DFT results

Ba2Mg8Mn3Rh6Pd6 [R-3m] was studied in r2SCAN+rVV10 (remark: the magnetic order is undecided), where its magnetic moment equals 0.2 μB/atom.

Within HSE06 hybrid DFT, ScVO4 [Cmcm] is found to have a formation energy of -3.0 eV/atom.

Within r2SCAN meta-GGA, Nb3GaSi5(10-12) [P3121] is found to have a work function of 4.3 eV.

Experimentally, BN (P63/mmc) has a band gap of 5.9 eV (hexagonal, direct). Within HSE06 hybrid DFT, BN [P63/mmc] is found to have a computed band gap of 4.8 eV.

Cd4TeSeS2 [I-42m] was studied in r2SCAN+rVV10, where its density equals 5.33 g/cm³, its energy above competing phases equals 24 meV/atom and its cohesive energy equals 2.76 eV/atom.

The (20-1) surface of Ba2NiGe2 [C2/m] (no spin) was studied in r2SCAN meta-GGA, where its surface energy equals 0.2 J/m2.

Within r2SCAN meta-GGA, ZnGa2GeP4 [I-4] (no spin) is found to have a computed band gap of 1.2 eV.

Sc3ZrN [R3m] was studied in r2SCAN meta-GGA (remark: the magnetic order is undecided), where its largest atomic moment equals 0.47 μB, its magnetisation equals 0.12 T, its size of the spin polarisation at Fermi level equals 11 % and its lead of parallel spins over the best other order equals 3 meV per magnetic atom.